compound  space group  case  method  remark  defect formation energy at mid-gap [eV]
barium silver sulfide (BaAg$_2$S$_2$)  P$\bar{3}$m1  $\mathrm{Cl_{S}}$ center, optimal growth conditions for forming the defect  r²SCAN with HSE06 band edges  -  0.84
Si2ON2  Cmc21  Mn on Si's site, in the growth that favours it most  r²SCAN with HSE06 band edges  further charges may be stable  2.34
Cs3Al2Sb3  P21/m  Al on Sb's site, site 2e at 0.32 0.25 0.46, in the growth that favours it most  r²SCAN+rVV10 with HSE06 band edges  -  1.31
silver zinc aluminum selenide (AgZn$_2$AlSe$_4$)  I$\bar{4}$2m  $\mathrm{Mg_{Al}}$ center, optimal growth conditions for forming the defect  r²SCAN with HSE06 band edges  -  0.31
rubidium silver niobium sulfide (Rb$_2$AgNbS$_4$)  Fddd  $\mathrm{Ag_{Nb}}$ center, optimal growth conditions for forming the defect  r²SCAN+rVV10 with HSE06 band edges  -  2.07
magnesium bismuth nitride (Mg$_3$BiN)  Pm$\bar{3}$m  $\mathrm{O_{Bi}}$ center, optimal growth conditions for forming the defect  r²SCAN with HSE06 band edges  -  2.39
magnesium mercury cadmium sulfide (MgHgCd$_2$S$_4$)  I$\bar{4}$2m  $\mathrm{In_{Cd}}$ center, optimal growth conditions for forming the defect  r²SCAN+rVV10 with HSE06 band edges  -  -0.23
Cu2MgSiTe3S  Cm  V_Mg defect, under the most favorable growth conditions for the defect  r²SCAN+rVV10 with HSE06 band edges  further charges may be stable  0.10
MgZn3O4  Pmn21  Al on Zn's site, site 2a at 0 0.83 0.5, in the growth that favours it most  r²SCAN with HSE06 band edges  -  -0.99
Ba2Bi2O5  P21/c  interstitial Bi, in the growth that favours it most  r²SCAN with HSE06 band edges  further charges may be stable  3.26
BaHgSe2  Pmc21  interstitial Ba, in the growth that favours it most  r²SCAN+rVV10 with HSE06 band edges  further charges may be stable  1.66
Fr$_3$Lu(PO$_4$)$_2$  P$\bar{3}$m1  $\mathrm{Mg_{Lu}}$ center, optimal growth conditions for forming the defect  r²SCAN with HSE06 band edges  further charges may be stable  0.46
beta-antimony(III,V) oxide  C2/c  $\mathrm{Cl_{O}}$ center, 8f (0.19, 0.45, 0.68), growth conditions giving the lowest defect formation energy  r²SCAN with HSE06 band edges  -  2.09
ordered Hg$_{0.5}$Zn$_{0.5}$Se  I$\bar{4}$2d  $\mathrm{F_{Se}}$ center, optimal growth conditions for forming the defect  r²SCAN+rVV10 with HSE06 band edges  further charges may be stable  0.77
ordered Sr$_{0.5}$Ca$_{0.5}$P  P$\bar{6}$2m  $\mathrm{O_{P}}$ center, at (0, 0, 0.19), Wyckoff 2e, for the growth condition that minimizes the defect's E$_f$  r²SCAN+rVV10 with HSE06 band edges  -  1.67
β-magnesium molybdate  C2/m  $\mathrm{Li_{Mg}}$ center, Wyckoff site 4g, x = 0, y = 0.18, z = 0, growth conditions minimizing the defect's E$_{form}$  r²SCAN with HSE06 band edges  -  0.63